First-principles data

rhombohedral Ba6Ni5O15 (space group #155), (01-12) surface plane, top layer O (out of BaO), then O, Ni, O, 2 Ba (out of Ba2O) and 2 O by r2SCAN+U → outer atoms move out from slab middle (O) -0.16 Å
monoclinic C2F3LiN4Pr2 (space group #15), one lithium and one praseodymium atom with their lattice sites swapped, charge: 0 by r2SCAN meta-GGA → energy to exchange two nearby atoms 2.77 eV
hexagonal ErSi2 (space group #191), (10-10) surface plane, top layer Si, then Er by r2SCAN meta-GGA → work function 4.59 eV
rhombohedral In2MgSe4 (space group #166) by r2SCAN+rVV10 → exfoliation energy 15.7 meV/Å², exfoliation energy 32 meV/atom, layer ionisation energy 5.57 eV, layer electron affinity 4.33 eV